First-principles data

NbV2Zn3 (C2/m, monoclinic), keeping the NbV2Al3 lattice | LDA | DOS within ~0.2 eV of E_F: 0.865 states/eV per atom
PtCdF6 (R-3) | LDA | lowest q = 0 optical phonon frequency ν_opt (minus sign if imaginary): 117.9 cm⁻¹ | average high-frequency dielectric constant: 3.219 | directionally averaged long-wavelength refractive index: 1.794 | double refraction (n_e − n_o): 0.056
Ru3CuAl2 (P3m1, trigonal) | HSE06 | DOS within ~0.2 eV of E_F: 0.688 states/eV per atom
Ga3AlPN3 (Pm), -0.8% uniaxial strain along [100] | r²SCAN | volume: 13.0 Å³ per atom